formula & space group & theory & remark & ΔH$_{mix}$ relative to Lu$_4$N$_2$O$_3$ (C2/m) and Sc$_4$N$_2$O$_3$ (C2/m) [meV atom⁻¹] \\
\hline
LuSc$_3$N$_2$O$_3$ & No. 8 & DFT (LDA) & doubtful: it includes the strain energy of another functional's geometry & 9.416 \\